{"compound": "Cs3Cl2Br", "space_group": "Immm, no. 71", "method": "PET-MAD-S 1.6 (machine-learned potential)", "formation energy per atom [eV/atom]": -2.21}
{"compound": "Sr2TiMoTe6", "space_group": "P-3m1, no. 164", "method": "r²SCAN", "remark": "doubtful: it includes the strain energy of another functional's geometry", "formation energy per atom [eV/atom]": -0.84}
{"compound": "PtFeCo3Ni3", "space_group": "P4mm, no. 99", "method": "AM05", "formation energy per atom [eV/atom]": -0.04}
{"compound": "ordered Sn0.375Ge0.625Se0.875Te0.125", "space_group": "Pm, no. 6", "method": "rev-vdW-DF2", "formation energy per atom [eV/atom]": -0.30}
{"compound": "ordered AlTe0.5Se0.25S0.25", "space_group": "P3m1, no. 156", "method": "PBE+D3(BJ)", "formation energy per atom [eV/atom]": -0.48}
{"compound": "Ba2TiSnO6", "space_group": "P4/mmm", "method": "r²SCAN", "formation energy per atom [eV/atom]": -2.98}
{"compound": "Ba2Zr2Pd3O8", "space_group": "I4/mmm, no. 139", "method": "GGA-PBEsol", "formation energy per atom [eV/atom]": -1.66}
{"compound": "Ga3N2As", "space_group": "Imm2, no. 44", "method": "PBE+D4", "formation energy per atom [eV/atom]": -0.29}
{"compound": "BaSc2HfO6", "space_group": "R32, no. 155", "method": "SevenNet-l3i5 (machine-learned potential)", "formation energy per atom [eV/atom]": -3.18}
{"compound": "SbAs", "space_group": "Pm-3m, no. 221", "method": "r²SCAN", "formation energy per atom [eV/atom]": 0.45}
{"compound": "Nb4WC5", "space_group": "R-3m, no. 166", "method": "GGA-PBEsol", "formation energy per atom [eV/atom]": -0.48}
{"compound": "AsNbS4", "space_group": "I-4, no. 82", "method": "r2SCAN+D3(BJ)", "formation energy per atom [eV/atom]": -0.49}
{"compound": "GaBNAs", "space_group": "P3m1, no. 156", "method": "r2SCAN+rVV10", "formation energy per atom [eV/atom]": -0.33}
{"compound": "MoPtSi", "space_group": "F-43m, no. 216", "method": "r²SCAN", "formation energy per atom [eV/atom]": 0.05}
{"compound": "ordered In0.75Ga0.25Sb", "space_group": "Amm2, no. 38", "method": "PET-OMat-S (machine-learned potential)", "formation energy per atom [eV/atom]": -0.11}
{"compound": "Ti2RuFeO6", "space_group": "R3", "method": "RPBE", "remark": "doubtful: it includes the strain energy of another functional's geometry", "formation energy per atom [eV/atom]": -1.87}